Relaxed structures from a DFT study of CH3CH2OH adsorbed on Ir(111) precovered with 2.9 PF3 per nm²

They can include metastable forms and reference structures, such as a clean host or a free molecule. Learned potentials proposed many of the starting structures, and made any amorphous part.

A slab (C2F9H6Ir96OP3), relaxed in rev-vdW-DF2 with the first 64 atoms held:
117
Lattice="10.9144 0 0 -5.4572 9.4522 0 0 0 30" pbc="T T F"
Ir 1.364 0.788 6
Ir 4.093 0.788 6
Ir 6.822 0.788 6
Ir 9.55 0.788 6
Ir 0 3.151 6
Ir 2.729 3.151 6
Ir 5.457 3.151 6
Ir 8.186 3.151 6
Ir -1.364 5.514 6
Ir 1.364 5.514 6
Ir 4.093 5.514 6
Ir 6.822 5.514 6
Ir -2.729 7.877 6
Ir 0 7.877 6
Ir 2.729 7.877 6
Ir 5.457 7.877 6
Ir 0 0 8.228
Ir 2.729 0 8.228
Ir 5.457 0 8.228
Ir 8.186 0 8.228
Ir -1.364 2.363 8.228
Ir 1.364 2.363 8.228
Ir 4.093 2.363 8.228
Ir 6.822 2.363 8.228
Ir -2.729 4.726 8.228
Ir 0 4.726 8.228
Ir 2.729 4.726 8.228
Ir 5.457 4.726 8.228
Ir -4.093 7.089 8.228
Ir -1.364 7.089 8.228
Ir 1.364 7.089 8.228
Ir 4.093 7.089 8.228
Ir 0 1.575 10.456
Ir 2.729 1.575 10.456
Ir 5.457 1.575 10.456
Ir 8.186 1.575 10.456
Ir -1.364 3.938 10.456
Ir 1.364 3.938 10.456
Ir 4.093 3.938 10.456
Ir 6.822 3.938 10.456
Ir -2.729 6.301 10.456
Ir 0 6.301 10.456
Ir 2.729 6.301 10.456
Ir 5.457 6.301 10.456
Ir -4.093 8.665 10.456
Ir -1.364 8.665 10.456
Ir 1.364 8.665 10.456
Ir 4.093 8.665 10.456
Ir 1.364 0.788 12.684
Ir 4.093 0.788 12.684
Ir 6.822 0.788 12.684
Ir 9.55 0.788 12.684
Ir 0 3.151 12.684
Ir 2.729 3.151 12.684
Ir 5.457 3.151 12.684
Ir 8.186 3.151 12.684
Ir -1.364 5.514 12.684
Ir 1.364 5.514 12.684
Ir 4.093 5.514 12.684
Ir 6.822 5.514 12.684
Ir -2.729 7.877 12.684
Ir 0 7.877 12.684
Ir 2.729 7.877 12.684
Ir 5.457 7.877 12.684
Ir 0.007 0.01 14.914
Ir -1.351 2.356 14.906
Ir 1.358 2.352 14.914
Ir 4.091 2.358 14.895
Ir 6.827 2.359 14.906
Ir 0.008 4.726 14.887
Ir 2.73 4.734 14.905
Ir 5.463 4.722 14.911
Ir 8.185 4.72 14.913
Ir -4.091 7.094 14.896
Ir -1.354 7.104 14.907
Ir 1.374 7.084 14.907
Ir 4.086 7.081 14.91
Ir -2.719 9.446 14.908
Ir -0.004 9.437 14.903
Ir 2.735 9.441 14.884
Ir 2.753 1.591 17.067
Ir 5.469 1.579 17.06
Ir 8.182 1.555 17.062
Ir 1.368 3.938 17.064
Ir 4.105 3.913 17.064
Ir 6.827 3.941 17.142
Ir -1.349 3.951 17.066
Ir -2.721 6.292 17.059
Ir -0.003 6.275 17.064
Ir 5.482 6.306 17.073
Ir -4.088 8.636 17.07
Ir 1.394 8.676 17.066
Ir 4.097 8.662 17.064
Ir 0.005 1.572 17.305
Ir 2.737 6.294 17.304
Ir -1.352 8.663 17.306
O 6.833 3.709 19.4
P -0.041 1.583 19.451
H 7.31 2.854 19.451
P 2.684 6.25 19.451
P -1.29 8.75 19.451
H -2.536 5.081 19.76
H 6.163 6.29 19.776
F 3.185 0.254 20.229
F 9.55 2.041 20.205
F 3.227 4.987 20.22
F 1.303 6.363 20.203
F 0.036 9.187 20.184
F 0.181 0.249 20.255
F 0.958 2.493 20.257
C 7.5 4.672 20.288
F 3.457 7.349 20.274
F -1.568 7.447 20.299
C 6.514 5.746 20.67
H 7.846 4.105 21.166
H 5.646 5.32 21.189
H 7.002 6.477 21.331

A slab (C2F9H6Ir96OP3), relaxed in rev-vdW-DF2 with the first 64 atoms held:
117
Lattice="10.9144 0 0 -5.4572 9.4522 0 0 0 30" pbc="T T F"
Ir 1.364 0.788 6
Ir 4.093 0.788 6
Ir 6.822 0.788 6
Ir 9.55 0.788 6
Ir 0 3.151 6
Ir 2.729 3.151 6
Ir 5.457 3.151 6
Ir 8.186 3.151 6
Ir -1.364 5.514 6
Ir 1.364 5.514 6
Ir 4.093 5.514 6
Ir 6.822 5.514 6
Ir -2.729 7.877 6
Ir 0 7.877 6
Ir 2.729 7.877 6
Ir 5.457 7.877 6
Ir 0 0 8.228
Ir 2.729 0 8.228
Ir 5.457 0 8.228
Ir 8.186 0 8.228
Ir -1.364 2.363 8.228
Ir 1.364 2.363 8.228
Ir 4.093 2.363 8.228
Ir 6.822 2.363 8.228
Ir -2.729 4.726 8.228
Ir 0 4.726 8.228
Ir 2.729 4.726 8.228
Ir 5.457 4.726 8.228
Ir -4.093 7.089 8.228
Ir -1.364 7.089 8.228
Ir 1.364 7.089 8.228
Ir 4.093 7.089 8.228
Ir 0 1.575 10.456
Ir 2.729 1.575 10.456
Ir 5.457 1.575 10.456
Ir 8.186 1.575 10.456
Ir -1.364 3.938 10.456
Ir 1.364 3.938 10.456
Ir 4.093 3.938 10.456
Ir 6.822 3.938 10.456
Ir -2.729 6.301 10.456
Ir 0 6.301 10.456
Ir 2.729 6.301 10.456
Ir 5.457 6.301 10.456
Ir -4.093 8.665 10.456
Ir -1.364 8.665 10.456
Ir 1.364 8.665 10.456
Ir 4.093 8.665 10.456
Ir 1.364 0.788 12.684
Ir 4.093 0.788 12.684
Ir 6.822 0.788 12.684
Ir 9.55 0.788 12.684
Ir 0 3.151 12.684
Ir 2.729 3.151 12.684
Ir 5.457 3.151 12.684
Ir 8.186 3.151 12.684
Ir -1.364 5.514 12.684
Ir 1.364 5.514 12.684
Ir 4.093 5.514 12.684
Ir 6.822 5.514 12.684
Ir -2.729 7.877 12.684
Ir 0 7.877 12.684
Ir 2.729 7.877 12.684
Ir 5.457 7.877 12.684
Ir -0.002 0.012 14.906
Ir 2.736 0.008 14.891
Ir -1.353 2.346 14.903
Ir 1.36 2.355 14.91
Ir 4.095 2.373 14.914
Ir 6.828 2.356 14.884
Ir -2.728 4.724 14.911
Ir 0.013 4.723 14.896
Ir 2.741 4.713 14.913
Ir 5.449 4.714 14.909
Ir -4.085 7.08 14.912
Ir -1.361 7.085 14.908
Ir 1.371 7.099 14.908
Ir 4.096 7.089 14.886
Ir 0.015 9.446 14.903
Ir 2.725 9.443 14.91
Ir 2.75 1.551 17.064
Ir 5.481 1.568 17.065
Ir 8.182 1.586 17.067
Ir -1.353 3.942 17.064
Ir 1.356 3.949 17.069
Ir 6.848 3.921 17.069
Ir -2.717 6.303 17.13
Ir 0.011 6.283 17.064
Ir 2.749 6.295 17.067
Ir 5.459 6.312 17.065
Ir 4.114 8.638 17.062
Ir -4.073 8.655 17.064
Ir -1.37 8.668 17.063
Ir 0.012 1.571 17.303
Ir 4.112 3.932 17.302
Ir 1.377 8.655 17.307
P 0.009 1.544 19.449
P 4.149 3.921 19.448
O -2.659 6.17 19.368
H 7.803 5.315 19.534
P 1.357 8.646 19.455
H 6.583 7.306 19.93
H -2.741 8.124 19.936
F 10.319 0.303 20.218
F 7.165 0.513 20.244
F 1.376 1.608 20.236
F 4.387 2.572 20.227
F 5.243 4.779 20.217
C -3.269 7.201 20.21
F 2.312 7.672 20.242
F 0.026 8.295 20.229
F -0.744 2.67 20.256
F 2.901 4.421 20.267
C -3.086 6.846 21.668
H 7.31 5.908 21.92
H -2.021 6.745 21.916
H -3.517 7.644 22.291

A slab (C2F9H6Ir96OP3), relaxed in rev-vdW-DF2 with the first 64 atoms held:
117
Lattice="10.9144 0 0 -5.4572 9.4522 0 0 0 30" pbc="T T F"
Ir 1.364 0.788 6
Ir 4.093 0.788 6
Ir 6.822 0.788 6
Ir 9.55 0.788 6
Ir 0 3.151 6
Ir 2.729 3.151 6
Ir 5.457 3.151 6
Ir 8.186 3.151 6
Ir -1.364 5.514 6
Ir 1.364 5.514 6
Ir 4.093 5.514 6
Ir 6.822 5.514 6
Ir -2.729 7.877 6
Ir 0 7.877 6
Ir 2.729 7.877 6
Ir 5.457 7.877 6
Ir 0 0 8.228
Ir 2.729 0 8.228
Ir 5.457 0 8.228
Ir 8.186 0 8.228
Ir -1.364 2.363 8.228
Ir 1.364 2.363 8.228
Ir 4.093 2.363 8.228
Ir 6.822 2.363 8.228
Ir -2.729 4.726 8.228
Ir 0 4.726 8.228
Ir 2.729 4.726 8.228
Ir 5.457 4.726 8.228
Ir -4.093 7.089 8.228
Ir -1.364 7.089 8.228
Ir 1.364 7.089 8.228
Ir 4.093 7.089 8.228
Ir 0 1.575 10.456
Ir 2.729 1.575 10.456
Ir 5.457 1.575 10.456
Ir 8.186 1.575 10.456
Ir -1.364 3.938 10.456
Ir 1.364 3.938 10.456
Ir 4.093 3.938 10.456
Ir 6.822 3.938 10.456
Ir -2.729 6.301 10.456
Ir 0 6.301 10.456
Ir 2.729 6.301 10.456
Ir 5.457 6.301 10.456
Ir -4.093 8.665 10.456
Ir -1.364 8.665 10.456
Ir 1.364 8.665 10.456
Ir 4.093 8.665 10.456
Ir 1.364 0.788 12.684
Ir 4.093 0.788 12.684
Ir 6.822 0.788 12.684
Ir 9.55 0.788 12.684
Ir 0 3.151 12.684
Ir 2.729 3.151 12.684
Ir 5.457 3.151 12.684
Ir 8.186 3.151 12.684
Ir -1.364 5.514 12.684
Ir 1.364 5.514 12.684
Ir 4.093 5.514 12.684
Ir 6.822 5.514 12.684
Ir -2.729 7.877 12.684
Ir 0 7.877 12.684
Ir 2.729 7.877 12.684
Ir 5.457 7.877 12.684
Ir 2.731 0.004 14.895
Ir 5.467 0.013 14.907
Ir 6.817 2.348 14.903
Ir -1.358 2.354 14.889
Ir 1.372 2.373 14.913
Ir 4.104 2.357 14.909
Ir -2.724 4.725 14.908
Ir 0.015 4.719 14.909
Ir 2.724 4.716 14.912
Ir 5.455 4.722 14.893
Ir -4.09 7.087 14.907
Ir -1.365 7.082 14.913
Ir 1.373 7.089 14.889
Ir 4.092 7.099 14.902
Ir 2.74 9.445 14.91
Ir 5.45 9.446 14.905
Ir 2.734 1.546 17.07
Ir 0.006 1.573 17.064
Ir 8.214 1.587 17.066
Ir -1.367 3.918 17.063
Ir 6.831 3.938 17.06
Ir 4.117 3.953 17.067
Ir -2.72 6.295 17.136
Ir 0.015 6.314 17.069
Ir 2.734 6.303 17.063
Ir 5.465 6.274 17.064
Ir 1.364 8.638 17.07
Ir -4.066 8.67 17.069
Ir -1.359 8.654 17.058
Ir 5.468 1.571 17.309
Ir 1.371 3.936 17.302
Ir 4.107 8.657 17.312
O -2.834 6.147 19.364
P 5.518 1.623 19.454
P 1.362 3.953 19.452
H 7.112 6.105 19.516
P 4.158 8.631 19.456
H -2.706 8.162 19.932
H -1.199 7.207 19.955
F 6.902 1.604 20.21
F 1.683 2.631 20.247
F 4.883 2.844 20.226
F 0.042 4.342 20.225
F 2.342 4.91 20.23
C -2.266 7.192 20.217
F 5.171 7.666 20.211
F 4.82 0.477 20.289
F 9.975 0.488 20.253
F 2.871 8.232 20.272
C -2.498 6.853 21.671
H -2.051 5.881 21.924
H -3.572 6.825 21.909
H -2.035 7.627 22.301

A slab (C2F9H6Ir96OP3), relaxed in rev-vdW-DF2 with the first 64 atoms held:
117
Lattice="10.9144 0 0 -5.4572 9.4522 0 0 0 30" pbc="T T F"
Ir 1.364 0.788 6
Ir 4.093 0.788 6
Ir 6.822 0.788 6
Ir 9.55 0.788 6
Ir 0 3.151 6
Ir 2.729 3.151 6
Ir 5.457 3.151 6
Ir 8.186 3.151 6
Ir -1.364 5.514 6
Ir 1.364 5.514 6
Ir 4.093 5.514 6
Ir 6.822 5.514 6
Ir -2.729 7.877 6
Ir 0 7.877 6
Ir 2.729 7.877 6
Ir 5.457 7.877 6
Ir 0 0 8.228
Ir 2.729 0 8.228
Ir 5.457 0 8.228
Ir 8.186 0 8.228
Ir -1.364 2.363 8.228
Ir 1.364 2.363 8.228
Ir 4.093 2.363 8.228
Ir 6.822 2.363 8.228
Ir -2.729 4.726 8.228
Ir 0 4.726 8.228
Ir 2.729 4.726 8.228
Ir 5.457 4.726 8.228
Ir -4.093 7.089 8.228
Ir -1.364 7.089 8.228
Ir 1.364 7.089 8.228
Ir 4.093 7.089 8.228
Ir 0 1.575 10.456
Ir 2.729 1.575 10.456
Ir 5.457 1.575 10.456
Ir 8.186 1.575 10.456
Ir -1.364 3.938 10.456
Ir 1.364 3.938 10.456
Ir 4.093 3.938 10.456
Ir 6.822 3.938 10.456
Ir -2.729 6.301 10.456
Ir 0 6.301 10.456
Ir 2.729 6.301 10.456
Ir 5.457 6.301 10.456
Ir -4.093 8.665 10.456
Ir -1.364 8.665 10.456
Ir 1.364 8.665 10.456
Ir 4.093 8.665 10.456
Ir 1.364 0.788 12.684
Ir 4.093 0.788 12.684
Ir 6.822 0.788 12.684
Ir 9.55 0.788 12.684
Ir 0 3.151 12.684
Ir 2.729 3.151 12.684
Ir 5.457 3.151 12.684
Ir 8.186 3.151 12.684
Ir -1.364 5.514 12.684
Ir 1.364 5.514 12.684
Ir 4.093 5.514 12.684
Ir 6.822 5.514 12.684
Ir -2.729 7.877 12.684
Ir 0 7.877 12.684
Ir 2.729 7.877 12.684
Ir 5.457 7.877 12.684
Ir 0.006 0.01 14.914
Ir -1.35 2.354 14.908
Ir 1.359 2.353 14.916
Ir 4.088 2.36 14.901
Ir 6.826 2.356 14.898
Ir -2.72 4.725 14.899
Ir 0.011 4.724 14.892
Ir 2.729 4.737 14.911
Ir 5.456 4.725 14.895
Ir -4.091 7.095 14.897
Ir -1.355 7.102 14.909
Ir 1.373 7.084 14.908
Ir 4.085 7.084 14.907
Ir -2.72 9.448 14.907
Ir -0.009 9.435 14.907
Ir 2.734 9.443 14.89
Ir 2.757 1.589 17.073
Ir 5.473 1.579 17.061
Ir 8.178 1.561 17.068
Ir 1.37 3.937 17.067
Ir 4.115 3.92 17.076
Ir 6.834 3.933 17.098
Ir -1.359 3.954 17.067
Ir -2.727 6.283 17.066
Ir 0.005 6.271 17.07
Ir 5.488 6.296 17.067
Ir -4.095 8.636 17.067
Ir 1.385 8.679 17.067
Ir 4.095 8.661 17.064
Ir 0.005 1.573 17.301
Ir 2.744 6.296 17.308
Ir -1.357 8.657 17.303
H 6.752 3.881 19.049
P -0.029 1.6 19.452
P 2.759 6.37 19.462
P -1.422 8.625 19.451
H 4.749 2.837 19.901
F 10.584 0.273 20.242
F 1.256 2.043 20.246
F -1.064 2.526 20.201
C 6.453 3.744 20.175
F 4.113 6.594 20.223
F -0.946 7.347 20.235
F 1.935 7.5 20.189
F -2.798 8.815 20.197
F 4.858 0.246 20.27
O 5.06 3.683 20.28
F 2.219 5.147 20.283
H 6.939 2.79 20.446
H 6.56 5.868 20.534
H -2.821 4.985 20.78
C 7.003 4.936 20.913
H 6.779 4.853 21.987

A slab (F9Ir96P3), relaxed in rev-vdW-DF2 with the first 64 atoms held:
108
Lattice="10.9144 0 0 -5.4572 9.4522 0 0 0 30" pbc="T T F"
Ir 1.364 0.788 6
Ir 4.093 0.788 6
Ir 6.822 0.788 6
Ir 9.55 0.788 6
Ir 0 3.151 6
Ir 2.729 3.151 6
Ir 5.457 3.151 6
Ir 8.186 3.151 6
Ir -1.364 5.514 6
Ir 1.364 5.514 6
Ir 4.093 5.514 6
Ir 6.822 5.514 6
Ir -2.729 7.877 6
Ir 0 7.877 6
Ir 2.729 7.877 6
Ir 5.457 7.877 6
Ir 0 0 8.228
Ir 2.729 0 8.228
Ir 5.457 0 8.228
Ir 8.186 0 8.228
Ir -1.364 2.363 8.228
Ir 1.364 2.363 8.228
Ir 4.093 2.363 8.228
Ir 6.822 2.363 8.228
Ir -2.729 4.726 8.228
Ir 0 4.726 8.228
Ir 2.729 4.726 8.228
Ir 5.457 4.726 8.228
Ir -4.093 7.089 8.228
Ir -1.364 7.089 8.228
Ir 1.364 7.089 8.228
Ir 4.093 7.089 8.228
Ir 0 1.575 10.456
Ir 2.729 1.575 10.456
Ir 5.457 1.575 10.456
Ir 8.186 1.575 10.456
Ir -1.364 3.938 10.456
Ir 1.364 3.938 10.456
Ir 4.093 3.938 10.456
Ir 6.822 3.938 10.456
Ir -2.729 6.301 10.456
Ir 0 6.301 10.456
Ir 2.729 6.301 10.456
Ir 5.457 6.301 10.456
Ir -4.093 8.665 10.456
Ir -1.364 8.665 10.456
Ir 1.364 8.665 10.456
Ir 4.093 8.665 10.456
Ir 1.364 0.788 12.684
Ir 4.093 0.788 12.684
Ir 6.822 0.788 12.684
Ir 9.55 0.788 12.684
Ir 0 3.151 12.684
Ir 2.729 3.151 12.684
Ir 5.457 3.151 12.684
Ir 8.186 3.151 12.684
Ir -1.364 5.514 12.684
Ir 1.364 5.514 12.684
Ir 4.093 5.514 12.684
Ir 6.822 5.514 12.684
Ir -2.729 7.877 12.684
Ir 0 7.877 12.684
Ir 2.729 7.877 12.684
Ir 5.457 7.877 12.684
Ir 2.731 0.007 14.898
Ir 5.467 0.014 14.912
Ir 6.816 2.349 14.911
Ir -1.357 2.354 14.893
Ir 1.372 2.372 14.915
Ir 4.103 2.357 14.909
Ir -2.723 4.717 14.895
Ir 0.017 4.717 14.908
Ir 2.725 4.717 14.915
Ir 5.453 4.721 14.898
Ir -1.354 7.089 14.896
Ir 1.375 7.088 14.893
Ir 4.094 7.098 14.91
Ir 6.818 7.091 14.887
Ir 2.738 9.447 14.908
Ir 5.45 9.446 14.912
Ir 2.733 1.544 17.071
Ir 0.006 1.573 17.066
Ir 8.215 1.587 17.068
Ir -1.377 3.934 17.067
Ir 6.842 3.95 17.069
Ir 4.119 3.954 17.069
Ir -2.722 6.296 17.078
Ir -0.002 6.314 17.071
Ir 2.734 6.303 17.066
Ir 5.487 6.28 17.068
Ir -4.06 8.65 17.072
Ir -1.365 8.639 17.065
Ir 1.365 8.638 17.07
Ir 5.467 1.571 17.299
Ir 1.371 3.935 17.297
Ir 4.107 8.657 17.308
P 5.488 1.585 19.454
P 1.356 3.934 19.453
P 4.12 8.637 19.463
F 4.84 0.39 20.24
F 9.987 0.487 20.24
F 6.867 1.627 20.209
F 1.719 2.613 20.223
F 4.787 2.764 20.224
F 0.024 4.272 20.214
F 2.31 4.915 20.227
F 5.053 7.624 20.217
F 2.787 8.326 20.235
